Computed values

Within r²SCAN, LaNiCuSi₂ (P4/nmm) (remark: metallic, and in good metals electrons carry most of the heat) is found to have a bulk over shear modulus of 1.67, a longitudinal sound speed of 5.88 km/s, a transverse sound speed of 3.39 km/s, a mean sound speed of 3.77 km/s, a Debye temperature of 440 K and a minimum lattice thermal conductivity of 1.1 W/(m K). Zr₃Ag₂Zn₄ (P-3m1) was studied in r²SCAN (remark: metallic, and in good metals electrons carry most of the heat), where its bulk over shear modulus equals 3.46, its longitudinal sound speed equals 4.44 km/s, its transverse sound speed equals 2.03 km/s, its mean sound speed equals 2.29 km/s, its Debye temperature equals 262 K and its minimum lattice thermal conductivity equals 0.70 W/(m K). Within r²SCAN, BaRh₆Sb₄ (P-6m2) (remark: metallic, and in good metals electrons carry most of the heat) is found to have a bulk over shear modulus of 2.78, a longitudinal sound speed of 4.70 km/s, a transverse sound speed of 2.32 km/s, a mean sound speed of 2.60 km/s, a Debye temperature of 291 K and a minimum lattice thermal conductivity of 0.73 W/(m K). Ag₂CdGeTe₃Se (Cm) was studied in r2SCAN+rVV10, where its bulk over shear modulus equals 3.35, its longitudinal sound speed equals 3.24 km/s, its transverse sound speed equals 1.50 km/s, its mean sound speed equals 1.68 km/s, its Debye temperature equals 161 K and its minimum lattice thermal conductivity equals 0.36 W/(m K). Ti2MoRh (P4/mmm) was studied in r²SCAN (remark: metallic, and in good metals electrons carry most of the heat), where its bulk over shear modulus equals 2.42, its longitudinal sound speed equals 6.15 km/s, its transverse sound speed equals 3.17 km/s, its mean sound speed equals 3.55 km/s, its Debye temperature equals 428 K and its minimum lattice thermal conductivity equals 1.1 W/(m K). C₇H₈S (P2₁/c) was studied in r2SCAN+rVV10, where its bulk over shear modulus equals 1.87, its longitudinal sound speed equals 3.76 km/s, its transverse sound speed equals 2.10 km/s, its mean sound speed equals 2.34 km/s, its Debye temperature equals 329 K and its minimum lattice thermal conductivity equals 0.99 W/(m K). Y₃Mg₂Pd₂CuAl (Amm2) was studied in r²SCAN (remark: metallic, and in good metals electrons carry most of the heat), where its bulk over shear modulus equals 2.74, its longitudinal sound speed equals 4.57 km/s, its transverse sound speed equals 2.26 km/s, its mean sound speed equals 2.54 km/s, its Debye temperature equals 275 K and its minimum lattice thermal conductivity equals 0.67 W/(m K). C15H14BrNO4 (P1) was studied in r2SCAN+rVV10, where its bulk over shear modulus equals 1.98, its longitudinal sound speed equals 3.52 km/s, its transverse sound speed equals 1.93 km/s, its mean sound speed equals 2.16 km/s, its Debye temperature equals 304 K and its minimum lattice thermal conductivity equals 0.92 W/(m K). Within r²SCAN, TiNi5Al4 (P4/mmm) (remark: metallic, and in good metals electrons carry most of the heat) is found to have a bulk over shear modulus of 2.74, a longitudinal sound speed of 6.48 km/s, a transverse sound speed of 3.21 km/s, a mean sound speed of 3.60 km/s, a Debye temperature of 468 K and a minimum lattice thermal conductivity of 1.4 W/(m K). Sr₃YIn₄ (P4/mmm) was studied in r²SCAN (remark: metallic, and in good metals electrons carry most of the heat), where its bulk over shear modulus equals 1.82, its longitudinal sound speed equals 3.43 km/s, its transverse sound speed equals 1.93 km/s, its mean sound speed equals 2.15 km/s, its Debye temperature equals 202 K and its minimum lattice thermal conductivity equals 0.41 W/(m K). Within r²SCAN, SrLa5Zn4 (P4/mmm) (remark: metallic, and in good metals electrons carry most of the heat) is found to have a bulk over shear modulus of 1.75, a longitudinal sound speed of 3.24 km/s, a transverse sound speed of 1.85 km/s, a mean sound speed of 2.05 km/s, a Debye temperature of 196 K and a minimum lattice thermal conductivity of 0.40 W/(m K). Within r²SCAN, Sr3Pt3Zn (Cmcm) (remark: metallic, and in good metals electrons carry most of the heat) is found to have a bulk over shear modulus of 2.32, a longitudinal sound speed of 3.42 km/s, a transverse sound speed of 1.79 km/s, a mean sound speed of 2.00 km/s, a Debye temperature of 205 K and a minimum lattice thermal conductivity of 0.46 W/(m K). La₆C₂O₂N (C2/m) was studied in r²SCAN (remark: metallic, and in good metals electrons carry most of the heat), where its bulk over shear modulus equals 1.78, its longitudinal sound speed equals 4.75 km/s, its transverse sound speed equals 2.69 km/s, its mean sound speed equals 2.99 km/s, its Debye temperature equals 324 K and its minimum lattice thermal conductivity equals 0.75 W/(m K). Within r²SCAN, YCu₄Au₃O₁₂ (Im-3) is found to have a bulk over shear modulus of 2.02, a longitudinal sound speed of 6.06 km/s, a transverse sound speed of 3.31 km/s, a mean sound speed of 3.69 km/s, a Debye temperature of 505 K and a minimum lattice thermal conductivity of 1.5 W/(m K). Within r²SCAN, Sc₆P₂O (P2₁/c) (remark: metallic, and in good metals electrons carry most of the heat) is found to have a bulk over shear modulus of 1.52, a longitudinal sound speed of 7.08 km/s, a transverse sound speed of 4.19 km/s, a mean sound speed of 4.64 km/s, a Debye temperature of 528 K and a minimum lattice thermal conductivity of 1.3 W/(m K). Cu2As2O7 (C2/c) was studied in r²SCAN, where its bulk over shear modulus equals 2.04, its longitudinal sound speed equals 5.22 km/s, its transverse sound speed equals 2.84 km/s, its mean sound speed equals 3.17 km/s, its Debye temperature equals 405 K and its minimum lattice thermal conductivity equals 1.1 W/(m K). Within r2SCAN+rVV10, ordered LaTe₀.₂S₀.₈ (Immm) (remark: metallic, and in good metals electrons carry most of the heat) is found to have a bulk over shear modulus of 2.08, a longitudinal sound speed of 4.72 km/s, a transverse sound speed of 2.55 km/s, a mean sound speed of 2.85 km/s, a Debye temperature of 283 K and a minimum lattice thermal conductivity of 0.61 W/(m K). Within r²SCAN, ZrTaB₄ (P6/mmm) (remark: metallic, and in good metals electrons carry most of the heat) is found to have a bulk over shear modulus of 1.21, a longitudinal sound speed of 8.04 km/s, a transverse sound speed of 5.04 km/s, a mean sound speed of 5.55 km/s, a Debye temperature of 776 K and a minimum lattice thermal conductivity of 2.2 W/(m K). Within r2SCAN+U, CaV(CO3)2 (R-3) is found to have a bulk over shear modulus of 2.36, a longitudinal sound speed of 7.05 km/s, a transverse sound speed of 3.66 km/s, a mean sound speed of 4.10 km/s, a Debye temperature of 549 K and a minimum lattice thermal conductivity of 1.6 W/(m K). Within r²SCAN, HfZn₅ (Cmmm) (remark: metallic, and in good metals electrons carry most of the heat) is found to have a bulk over shear modulus of 1.92, a longitudinal sound speed of 4.43 km/s, a transverse sound speed of 2.46 km/s, a mean sound speed of 2.74 km/s, a Debye temperature of 328 K and a minimum lattice thermal conductivity of 0.84 W/(m K). PtSi₃As₂ (P1) was studied in r²SCAN, where its bulk over shear modulus equals 1.51, its longitudinal sound speed equals 5.88 km/s, its transverse sound speed equals 3.49 km/s, its mean sound speed equals 3.86 km/s, its Debye temperature equals 434 K and its minimum lattice thermal conductivity equals 1.0 W/(m K). Within r²SCAN, Rb₃Al₂(PO₄)₃ (Cmc2₁) is found to have a bulk over shear modulus of 1.68, a longitudinal sound speed of 4.60 km/s, a transverse sound speed of 2.65 km/s, a mean sound speed of 2.95 km/s, a Debye temperature of 346 K and a minimum lattice thermal conductivity of 0.86 W/(m K). Within r²SCAN, IrPd2Zn3Ga3 (P-62m) (remark: metallic, and in good metals electrons carry most of the heat) is found to have a bulk over shear modulus of 3.38, a longitudinal sound speed of 4.33 km/s, a transverse sound speed of 1.99 km/s, a mean sound speed of 2.25 km/s, a Debye temperature of 272 K and a minimum lattice thermal conductivity of 0.77 W/(m K). Within r²SCAN, Pt7SnSi2 (I4/mmm) (remark: metallic, and in good metals electrons carry most of the heat) is found to have a bulk over shear modulus of 3.30, a longitudinal sound speed of 4.40 km/s, a transverse sound speed of 2.04 km/s, a mean sound speed of 2.30 km/s, a Debye temperature of 273 K and a minimum lattice thermal conductivity of 0.75 W/(m K). Within r²SCAN, Y6CoSe5 (C2/m) (remark: metallic, and in good metals electrons carry most of the heat) is found to have a bulk over shear modulus of 1.54, a longitudinal sound speed of 4.71 km/s, a transverse sound speed of 2.78 km/s, a mean sound speed of 3.08 km/s, a Debye temperature of 317 K and a minimum lattice thermal conductivity of 0.68 W/(m K). Y₂AgZn₂ (C2/m) was studied in r²SCAN (remark: metallic, and in good metals electrons carry most of the heat), where its bulk over shear modulus equals 2.71, its longitudinal sound speed equals 4.09 km/s, its transverse sound speed equals 2.04 km/s, its mean sound speed equals 2.28 km/s, its Debye temperature equals 243 K and its minimum lattice thermal conductivity equals 0.58 W/(m K). Within r2SCAN+rVV10, Ba₃Zn₂Sb₂As₂ (C2/m) (remark: metallic, and in good metals electrons carry most of the heat) is found to have a bulk over shear modulus of 1.65, a longitudinal sound speed of 3.56 km/s, a transverse sound speed of 2.06 km/s, a mean sound speed of 2.29 km/s, a Debye temperature of 218 K and a minimum lattice thermal conductivity of 0.44 W/(m K). TaPtZn (P-62m) was studied in r²SCAN (remark: metallic, and in good metals electrons carry most of the heat), where its bulk over shear modulus equals 2.28, its longitudinal sound speed equals 4.66 km/s, its transverse sound speed equals 2.45 km/s, its mean sound speed equals 2.74 km/s, its Debye temperature equals 328 K and its minimum lattice thermal conductivity equals 0.86 W/(m K). Within r2SCAN+U, NiPtF₆ (R-3) is found to have a bulk over shear modulus of 1.55, a longitudinal sound speed of 3.78 km/s, a transverse sound speed of 2.22 km/s, a mean sound speed of 2.46 km/s, a Debye temperature of 321 K and a minimum lattice thermal conductivity of 0.87 W/(m K). Within r²SCAN, Fe2Ga3 (P-3m1) (remark: metallic, and in good metals electrons carry most of the heat) is found to have a bulk over shear modulus of 1.80, a longitudinal sound speed of 5.09 km/s, a transverse sound speed of 2.88 km/s, a mean sound speed of 3.20 km/s, a Debye temperature of 389 K and a minimum lattice thermal conductivity of 1.0 W/(m K). Within r²SCAN, Ta₄W₃ (Cm) (remark: metallic, and in good metals electrons carry most of the heat) is found to have a bulk over shear modulus of 2.87, a longitudinal sound speed of 4.50 km/s, a transverse sound speed of 2.19 km/s, a mean sound speed of 2.46 km/s, a Debye temperature of 285 K and a minimum lattice thermal conductivity of 0.75 W/(m K). Within r²SCAN, alpha-Mg2V2O7 (P21/c) is found to have a bulk over shear modulus of 1.80, a longitudinal sound speed of 7.24 km/s, a transverse sound speed of 4.09 km/s, a mean sound speed of 4.55 km/s, a Debye temperature of 596 K and a minimum lattice thermal conductivity of 1.7 W/(m K).